Task: estimate the PBE0-D3(BJ) result for the gas-phase reaction SiEtF3 → SiHF3 + C2H4.
Answer: magnitude of the transition state's imaginary frequency 570 cm-1, C-H distance in the transition state (breaking bond) 1.791 Å, Si-C distance in the transition state (breaking bond) 2.125 Å and Si-H distance in the transition state (forming bond) 1.565 Å

Task: estimate the PBE0-D3(BJ) result for the gas-phase reaction AsH2(NHMe) → AsH + MeNH2.
Answer: magnitude of the transition state's imaginary frequency 1535 cm-1, As-H distance in the transition state (breaking bond) 1.645 Å, As-N distance in the transition state (breaking bond) 2.024 Å and N-H distance in the transition state (forming bond) 1.382 Å

Q: What does PBE0-D3(BJ) give for the gas-phase reaction SeH(NHtBu) → Se + tBuNH2?
A: The magnitude of the transition state's imaginary frequency is 1526 cm-1, the Se-H distance in the transition state (breaking bond) is 1.573 Å, the Se-N distance in the transition state (breaking bond) is 1.997 Å and the N-H distance in the transition state (forming bond) is 1.410 Å.

Q: What does PBE0-D3(BJ) give for the gas-phase reaction AlMe2(NMe2) → AlHMe2 + MeN=CH2?
A: The magnitude of the transition state's imaginary frequency is 401 cm-1, the C-H distance in the transition state (breaking bond) is 1.888 Å, the Al-N distance in the transition state (breaking bond) is 2.021 Å and the Al-H distance in the transition state (forming bond) is 1.696 Å.